| crystal | symmetry | system | method | remark | result |
|---|---|---|---|---|---|
| rhombohedral KNa₂Au₃As₂ | R-3m, no. 166 | Sr_Na, on 1 of 8 sublattice sites | LDA | doubtful: it includes the strain energy of another functional's geometry | ΔE_sub -1.1 eV |
| hexagonal K₂NaP | P6₃mc, no. 186 | - | GW (G0W0@PBE) | - | calculated bandgap energy 0.6 eV |
| orthorhombic Ta₂O₅ (tantalum pentoxide) | Cmmm, no. 65 | Cr_Ta, on 1 of 8 sublattice sites | r2SCAN | - | lattice parameter a 3.818 angstrom; cell parameter along the b axis 12.78 angstrom; c-axis lattice parameter 3.885 angstrom; doped-site bond distance d_avg, averaged over the 6 nearest neighbours 1.882 angstrom; relative change in volume per atom -1.767 % |
| tetragonal MgRh₅Zn₄ | P4/mmm, no. 123 | Al_Zn (site 2 of 2), on 1 of 16 sublattice sites | HISS | doubtful: the average over energy may be far from the value at the Fermi level itself, and can even change the other way | mean density of states in a window of roughly ±0.4 eV centred on E_F 0.314 states/eV per atom |